Calculated properties

With DFT-r2SCAN, we obtain for polar orthorhombic (Pca21) Hf0.5Zr0.5O2 with Sr on 3.12% of the cation sites and compensating vacancies on 1.56% of the O sites ((001) film at 0% biaxial strain, one quasi-random Zr16Hf15SrO63 cell) (remark: not checked against measurements) a calculated band gap (counting any defect levels) of 4.1 eV. With DFT (LDA), we obtain for a 5-layer stack of BN in Ab Ca Ac Ca Ab stacking (sites lettered from the bottom, anions in capitals) (remark: not checked against measurements) a calculated band gap of 4.1 eV. With HSE06 on r2SCAN+rVV10 geometries, we obtain for wurtzite AlN alloyed with Ca and V at 4.17% and 2.08% of the cation sites, respectively (stress-free, one quasi-random Al45Ca2VN48 cell, lowest unconstrained path found for polarization reversal in 48 formula units) a calculated band gap (at the transition state) of 2.6 eV. With HSE06 on r2SCAN+rVV10 geometries, we obtain for Pca2_1 ZrO₂:Sn with 3.12% Sn on the cation sublattice and 1.56% uncompensated O vacancies on the O sublattice (stress-free, one quasi-random Zr31SnO63 cell) (remark: not checked against measurements) a calculated band gap (counting any defect levels) of 3.6 eV. Calculations on a 4-layer stack of WSi2N4 in AbBcBbA BcCaCcB AbBcBbA BcCaCcB stacking (sites lettered from the bottom, anions in capitals) with HSE06 on r2SCAN+rVV10 geometries (remark: not checked against measurements) yield a calculated band gap of 2.6 eV. Calculations on rock salt Al0.67Sc0.33N with Zn on 6.25% of the cation sites and compensating vacancies on 2.08% of the N sites (stress-free, one quasi-random Al29Sc16Zn3N47 cell) with HSE06 on r2SCAN+rVV10 geometries (remark: this method missed its lab check) yield a calculated band gap (counting any defect levels) of 1.8 eV. With HSE06 on r2SCAN+rVV10 geometries, we obtain for halite-type AlN with lutetium replacing 16.7% of the host cations (stress-free, one quasi-random Al40Lu8N48 cell) (remark: this method missed its lab check) a calculated band gap (counting any defect levels) of 3.3 eV. Calculations on a mirror-symmetric WSe₂/MoSe₂/WSe₂ trilayer in the AbA/BcB/AbA configuration (sites lettered from the bottom, anions in capitals, strained to a common lattice) with r2SCAN+rVV10 (remark: not checked against measurements) yield a calculated band gap of 1.2 eV. With HSE06 on r2SCAN+rVV10 geometries, we obtain for wurtzite AlN with 33.3% Gd on the cation sublattice ((0001) film at 0% biaxial strain, one quasi-random Al32Gd16N48 cell, lowest unconstrained path found for polarization reversal in 48 formula units) (remark: 4f levels left out) a calculated band gap (at the transition state) of 3.6 eV. Calculations on Ca:ZrO₂ in the antipolar Pbca phase, 3.12 cation% Ca, with compensating V_O on 1.56% of O sites (clamped to the polar phase's (111) plane at +3% biaxial strain, in its own lowest orientation, one quasi-random Zr31CaO63 cell) with DFT-PBEsol (remark: not checked against measurements) yield a calculated band gap (counting any defect levels) of 3.6 eV. Calculations on a (100) TiO₂/SiO₂ SL (anatase) (1 and 1 cation planes in turn, stress-free, space group P21/m) with HSE06 on r2SCAN+rVV10 geometries (remark: not checked against measurements) yield a calculated band gap of 3.8 eV. With DFT-PBEsol, we obtain for Te-doped polar orthorhombic ZrO₂ (Pca2₁) with Te on 6.25% of cation sites (stress-free, one quasi-random Zr30Te2O64 cell) (remark: not checked against measurements) a calculated band gap (counting any defect levels) of 3.1 eV. Calculations on polar Pca2₁ Hf₀.₅Zr₀.₅O₂ with cation-site fractions of 12.5% Y and 6.25% W (stress-free, one quasi-random Hf13Zr13Y4W2O64 cell) with DFT-HSE06 (remark: not checked against measurements) yield a calculated band gap (counting any defect levels) of 4.0 eV. Calculations on Ce-doped polar orthorhombic ZrO₂ (Pca2₁) with Ce on 12.5% of cation sites (stress-free, one quasi-random Zr28Ce4O64 cell, uniform polarization reversal with oxygen crossing the cation planes, through Pbcm) with HSE06 on r2SCAN+rVV10 geometries yield a calculated band gap (at the transition state) of 3.9 eV. With HSE06 on r2SCAN+rVV10 geometries, we obtain for the 180° domain wall on (010) in polar orthorhombic (Pca21) Hf0.5Zr0.5O2 (with the tetragonal pattern kept and the polar layers in register, cations ordered in planes that alternate along c, at -1% biaxial strain across the polar axis) (remark: not checked against measurements) a calculated band gap (of a single domain, on the supercell's k-mesh) of 5.6 eV, a calculated band gap (with the walls, on the supercell's k-mesh) of 5.5 eV, a valence band edge relative to a single domain's of 0.12 eV and a conduction band edge relative to a single domain's of 0.02 eV. Calculations on wurtzite AlN alloyed with Ca and Zr at 12.5% and 12.5% of the cation sites, respectively (stress-free, one quasi-random Al36Ca6Zr6N48 cell, uniform polarization reversal through the layered hexagonal structure) with HSE06 on r2SCAN+rVV10 geometries yield a calculated band gap (at the transition state) of 2.3 eV. Calculations on wurtzite BeO with 8.33% Zn on the cation sublattice (stress-free, one quasi-random Be44Zn4O48 cell) with DFT-HSE06 (remark: this method missed its lab check) yield a calculated band gap (counting any defect levels) of 7.8 eV. Calculations on vacancy-compensated Er-doped Pca2₁ Hf₀.₅Zr₀.₅O₂, Er on 6.25% of cation sites and vacancies on 1.56% of O sites (stress-free, one quasi-random Hf15Zr15Er2O63 cell) with DFT-HSE06 (remark: not checked against measurements; 4f levels left out) yield a calculated band gap (counting any defect levels) of 5.0 eV. With r2SCAN+rVV10, we obtain for wurtzite GaN with Sc on 25% of the cation sites (stress-free, one quasi-random Ga36Sc12N48 cell) (remark: the same calculation in HSE06 missed its lab check) a calculated band gap (counting any defect levels) of 2.8 eV. With DD-PBE0 on r2SCAN+rVV10 geometries, we obtain for a (110) superlattice of rutile TiO2 and HfO2 (2 and 2 cation planes in turn, stress-free, space group P-1) (remark: not checked against measurements) a calculated band gap of 4.0 eV. Calculations on polar orthorhombic (Pca21) HfO2 with La on 6.25% of the cation sites and compensating vacancies on 1.56% of the O sites ((111) film at +1% biaxial strain, one quasi-random Hf30La2O63 cell) with HSE06 on r2SCAN+rVV10 geometries (remark: not checked against measurements) yield a calculated band gap (counting any defect levels) of 5.1 eV. Calculations on ZB GaN containing 4.17% calcium and 2.08% tantalum (cation basis) (stress-free, one quasi-random Ga45Ca2TaN48 cell) with HSE06 on r2SCAN+rVV10 geometries (remark: this method missed its lab check) yield a calculated band gap (counting any defect levels) of 2.5 eV. With DFT-PBEsol, we obtain for Ca-Zr co-doped h-BN-like Al₀.₇₅Sc₀.₂₅N (2.08% Ca, 2.08% Zr of cation sites), constrained to be planar (stress-free, one quasi-random Al34Sc12ZrCaN48 cell) (remark: the same calculation in HSE06 missed its lab check) a calculated band gap (counting any defect levels) of 1.8 eV. Calculations on anatase TiO₂:Sr (1 Sr replacing Ti, 1 O vacancy, 16-formula-unit cell) (lowest arrangement found, stress-free, space group Pm) with HSE06 on r2SCAN+rVV10 geometries (remark: not checked against measurements) yield a calculated band gap of 3.5 eV. Calculations on wurtzite AlN alloyed with Ca and Si at 16.7% and 16.7% of the cation sites, respectively ((0001) film at -1% biaxial strain, one quasi-random Al32Ca8Si8N48 cell) with HSE06 on r2SCAN+rVV10 geometries (remark: this method missed its lab check) yield a calculated band gap (counting any defect levels) of 3.8 eV. With HSE06 on r2SCAN+rVV10 geometries, we obtain for Ce-doped polar orthorhombic ZrO₂ (Pca2₁) with Ce on 6.25% of cation sites ((001) film at -2% biaxial strain, one quasi-random Zr30Ce2O64 cell, uniform polarization reversal through the tetragonal structure) a calculated band gap (at the transition state) of 4.2 eV. With HSE06 on r2SCAN+rVV10 geometries, we obtain for TiO₂ (anatase, 16 f.u.) with Mg on 1 of the Ti sites and F on 2 of the O sites (lowest arrangement found, stress-free, space group C2) (remark: not checked against measurements) a calculated band gap of 3.7 eV. Calculations on vacancy-compensated B-doped Pca2₁ ZrO₂, B on 6.25% of cation sites and vacancies on 1.56% of O sites (stress-free, one quasi-random Zr30B2O63 cell) with HSE06 on r2SCAN+rVV10 geometries (remark: not checked against measurements) yield a calculated band gap (counting any defect levels) of 5.2 eV. Calculations on polar orthorhombic (Pca21) HfO2 with Zr on 50% of the cation sites, with the dopants filling adjacent cation planes in turn, normal to the polar phase's b axis (stress-free, Hf16Zr16O64 cell, uniform polarization reversal with oxygen crossing the cation planes, through Pbcm) with HSE06 on r2SCAN+rVV10 geometries yield a calculated band gap (at the transition state) of 5.6 eV. With HSE06 on r2SCAN+rVV10 geometries, we obtain for tetragonal P42/nmc Hf₀.₅Zr₀.₅O₂ with Al substituting 6.25% of the cation sites and charge-compensating vacancies on 1.56% of the O sites (clamped to the polar phase's (111) plane at -2% biaxial strain, in its own lowest orientation, one quasi-random Hf15Zr15Al2O63 cell) (remark: not checked against measurements; the tetragonal cell is distorted, and is tetragonal only on average) a calculated band gap (counting any defect levels) of 5.6 eV. With DFT-r2SCAN, we obtain for h-BN-like AlN with 8.33% Lu substitution on the cation sublattice, layers constrained to be planar (clamped to the wurtzite phase's (0001) plane at +3% biaxial strain, one quasi-random Al44Lu4N48 cell) (remark: the same calculation in HSE06 missed its lab check) a calculated band gap (counting any defect levels) of 3.5 eV. Calculations on tetragonal (P42/nmc) Hf0.5Zr0.5O2 with Lu on 3.12% of the cation sites and Ta on 3.12% of the cation sites (stress-free, one quasi-random Hf15Zr15LuTaO64 cell) with DFT (LDA) (remark: not checked against measurements) yield a calculated band gap (counting any defect levels) of 3.7 eV.